Computed values

SO2 on α-quartz SiO2(0001) with 9.7 geminal silanols per nm², undissociated, 0.70 molecules/nm² / RPBE-D3//r2SCAN+rVV10 (remark: the same calculation in r2SCAN+rVV10 missed its lab check) / adsorption energy (negative if bound) -0.19 eV